First-principles data

formula, space group, theory, result
Ca3SiZn3, C2/m, r2SCAN, per-atom electron population of the occupied Zn(3d) states 10; occupied Zn 3d band center relative to the Fermi level -7.41 eV; per-atom electron population of the occupied Si(3p) states 4.2; occupied Si 3p band center relative to the Fermi level -2.45 eV
CdAlSbPo, R3m, r2SCAN+rVV10, per-atom electron population of the occupied Cd(4d) states 10; centroid of the occupied Cd 4d PDOS (E_VBM = 0) -8.69 eV; per-atom electron population of the occupied Al(3p) states 1.8; per-atom electron population of the occupied Sb(5s) states 1.5; centroid of the occupied Sb 5s PDOS (E_VBM = 0) -9.44 eV; per-atom electron population of the occupied Sb(5p) states 3.8
Ge2Ir3La, P6/mmm, r2SCAN, per-atom electron population of the occupied Ge(4s) states 1.3; occupied Ge 4s band center relative to the Fermi level -10.08 eV; per-atom electron population of the occupied Ge(4p) states 2.7; occupied Ge 4p band center relative to the Fermi level -4.62 eV
GeS2Sc4, Cmcm, r2SCAN, per-atom electron population of the occupied Sc(3d) states 1.9; occupied Sc 3d band center relative to the Fermi level -2.38 eV; per-atom electron population of the occupied Ge(4s) states 1.4; occupied Ge 4s band center relative to the Fermi level -8.65 eV; per-atom electron population of the occupied Ge(4p) states 3.5; occupied Ge 4p band center relative to the Fermi level -2.31 eV
IrO6RbU, Imma, r2SCAN, per-atom electron population of the occupied Rb(4p) states 6.0; centroid of the occupied Rb 4p PDOS (E_VBM = 0) -10.37 eV; per-atom electron population of the occupied U(6d) states 1.7; centroid of the occupied U 6d PDOS (E_VBM = 0) -4.13 eV; per-atom electron population of the occupied U(5f) states 2.5; centroid of the occupied U 5f PDOS (E_VBM = 0) -2.69 eV
KFe3Cl12, R3c, r2SCAN+U+rVV10, per-atom electron population of the occupied K(3p) states 6.0; occupied K 3p band center relative to the Fermi level -11.42 eV; per-atom electron population of the occupied Fe(3d) states 5.8; occupied Fe 3d band center relative to the Fermi level -5.32 eV; per-atom electron population of the occupied Cl(3p) states 5.4; occupied Cl 3p band center relative to the Fermi level -1.65 eV
Sr2IrIn6, P-3m1, r2SCAN, per-atom electron population of the occupied Ir(5d) states 8.2; occupied Ir 5d band center relative to the Fermi level -2.35 eV; per-atom electron population of the occupied In(5s) states 1.2; occupied In 5s band center relative to the Fermi level -5.51 eV; per-atom electron population of the occupied In(5p) states 2.2; occupied In 5p band center relative to the Fermi level -2.79 eV
Al2FeO6Sn, P1, r2SCAN+U, per-atom electron population of the occupied Sn(5p) states 0.9; centroid of the occupied Sn 5p PDOS (E_VBM = 0) -5.95 eV; per-atom electron population of the occupied O(2p) states 5.1; centroid of the occupied O 2p PDOS (E_VBM = 0) -4.61 eV
AlCa2Ga3Zn4, P-4m2, r2SCAN, per-atom electron population of the occupied Zn(3d) states 9.9; occupied Zn 3d band center relative to the Fermi level -7.54 eV; per-atom electron population of the occupied Ga(4s) states 1.5; occupied Ga 4s band center relative to the Fermi level -6.46 eV; per-atom electron population of the occupied Ga(4p) states 3.3; occupied Ga 4p band center relative to the Fermi level -2.53 eV
Br2Na4O, I4/mmm, r2SCAN, per-atom electron population of the occupied O(2p) states 5.5; centroid of the occupied O 2p PDOS (E_VBM = 0) -0.25 eV; per-atom electron population of the occupied Br(4p) states 5.7; centroid of the occupied Br 4p PDOS (E_VBM = 0) -3.04 eV
Bi2GeTi8, C2/m, r2SCAN, per-atom electron population of the occupied Bi(6s) states 1.6; occupied Bi 6s band center relative to the Fermi level -12.22 eV; per-atom electron population of the occupied Bi(6p) states 3.7; occupied Bi 6p band center relative to the Fermi level -4.07 eV
La21Mn8C12Bi7, Fm-3m, r2SCAN, per-atom electron population of the occupied La(5d) states 2.0; per-atom electron population of the occupied La(4f) states 0.2; occupied La 4f band center relative to the Fermi level -1.84 eV; per-atom electron population of the occupied Mn(3d) states 5.6; occupied Mn 3d band center relative to the Fermi level -2.70 eV; per-atom electron population of the occupied C(2p) states 3.3
Ca2GeMg2Si, P4mm, r2SCAN, per-atom electron population of the occupied Ge(4s) states 1.7; centroid of the occupied Ge 4s PDOS (E_VBM = 0) -8.31 eV; per-atom electron population of the occupied Ge(4p) states 4.5; centroid of the occupied Ge 4p PDOS (E_VBM = 0) -2.02 eV; per-atom electron population of the occupied Si(3p) states 4.5; centroid of the occupied Si 3p PDOS (E_VBM = 0) -2.04 eV
AmO2Rb, P63/mmc, r2SCAN, per-atom electron population of the occupied Rb(4p) states 5.9; occupied Rb 4p band center relative to the Fermi level -12.96 eV; per-atom electron population of the occupied Am(6d) states 1.2; occupied Am 6d band center relative to the Fermi level -4.48 eV; per-atom electron population of the occupied Am(5f) states 6.3; occupied Am 5f band center relative to the Fermi level -1.28 eV
FeMgPd2, P4/mmm, r2SCAN, per-atom electron population of the occupied Fe(3d) states 6.5; occupied Fe 3d band center relative to the Fermi level -3.79 eV; per-atom electron population of the occupied Pd(4d) states 9.5; occupied Pd 4d band center relative to the Fermi level -3.52 eV
La2NI2Br, C2/m, r2SCAN+rVV10, per-atom electron population of the occupied La(5d) states 1.7; centroid of the occupied La 5d PDOS (E_VBM = 0) -2.09 eV; per-atom electron population of the occupied La(4f) states 0.2; centroid of the occupied La 4f PDOS (E_VBM = 0) -0.91 eV; per-atom electron population of the occupied N(2p) states 3.9; centroid of the occupied N 2p PDOS (E_VBM = 0) -0.78 eV
PdSn3Y3, C2/m, r2SCAN, per-atom electron population of the occupied Sn(5p) states 3.0; occupied Sn 5p band center relative to the Fermi level -2.53 eV
AlGeRu2, P4/mmm, r2SCAN, per-atom electron population of the occupied Ru(4d) states 7.6; occupied Ru 4d band center relative to the Fermi level -2.35 eV; per-atom electron population of the occupied Al(3p) states 2.0; occupied Al 3p band center relative to the Fermi level -3.98 eV; per-atom electron population of the occupied Ge(4s) states 1.2; occupied Ge 4s band center relative to the Fermi level -9.97 eV
Hf2LaN4Ni, Cmcm, r2SCAN, per-atom electron population of the occupied La(5d) states 1.5; occupied La 5d band center relative to the Fermi level -3.55 eV; per-atom electron population of the occupied La(4f) states 0.3; occupied La 4f band center relative to the Fermi level -2.29 eV; per-atom electron population of the occupied Ni(3d) states 8.5; occupied Ni 3d band center relative to the Fermi level -2.34 eV
K3Na2P3Si, Cmce, r2SCAN+rVV10, per-atom electron population of the occupied K(3p) states 6.0; centroid of the occupied K 3p PDOS (E_VBM = 0) -14.61 eV; per-atom electron population of the occupied Si(3p) states 2.5; per-atom electron population of the occupied P(3p) states 4.4; centroid of the occupied P 3p PDOS (E_VBM = 0) -1.43 eV
NbSbV2, Ama2, r2SCAN, per-atom electron population of the occupied Nb(4d) states 4.6; occupied Nb 4d band center relative to the Fermi level -2.10 eV; per-atom electron population of the occupied V(3d) states 4.0; occupied V 3d band center relative to the Fermi level -1.41 eV; per-atom electron population of the occupied Sb(5s) states 1.4; occupied Sb 5s band center relative to the Fermi level -10.79 eV
C2Fe2Sr, I4/mmm, r2SCAN, per-atom electron population of the occupied Fe(3d) states 6.8; occupied Fe 3d band center relative to the Fermi level -2.73 eV; per-atom electron population of the occupied C(2p) states 3.5; occupied C 2p band center relative to the Fermi level -4.49 eV
As4IrNi3Sr2, P-4m2, r2SCAN, per-atom electron population of the occupied As(4p) states 3.9; occupied As 4p band center relative to the Fermi level -4.08 eV
Be2Nb2Pt, P4/mbm, r2SCAN, per-atom electron population of the occupied Nb(4d) states 4.1; occupied Nb 4d band center relative to the Fermi level -2.31 eV; per-atom electron population of the occupied Pt(5d) states 8.6; occupied Pt 5d band center relative to the Fermi level -4.20 eV